Calculated properties

| formula | system | theory | remark | C_Q(¹⁷O) [MHz] | asymmetry parameter of the nuclear quadrupole interaction |
|---|---|---|---|---|---|
| amorphous InGaZnO4 | O atom (bonded to 2 In and 1 Zn; 2.82 Å from the defect) at interstitial H (charge -1; as H on metal; nearest metals Zn at 1.8 Å, In at 2.0 Å, Ga at 2.8 Å, Ga at 3.1 Å and In at 3.2 Å) | r²SCAN | such values missed their lab check; a learned potential made the glass; usually not the lowest form at this charge | -3.00 | 0.88 |